Computed values

With G0W0@ωB97X-D3(BJ)//ωB97X-D3(BJ), we obtain for gaseous Cu(hfac)(vtms) (name: (hexafluoroacetylacetonato)(vinyltrimethylsilane)copper) (remark: not checked against measurements) an electron binding energy of occupied level 37, numbered downward from the highest with degenerate levels taken together of 24.4 eV, an electron binding energy of occupied level 38, numbered downward from the highest with degenerate levels taken together of 24.9 eV, an electron binding energy of occupied level 39, numbered downward from the highest with degenerate levels taken together of 25.3 eV, an electron binding energy of occupied level 40, numbered downward from the highest with degenerate levels taken together of 32.4 eV, an electron binding energy of occupied level 41, numbered downward from the highest with degenerate levels taken together of 38.1 eV and an electron binding energy of occupied level 42, numbered downward from the highest with degenerate levels taken together of 40.8 eV.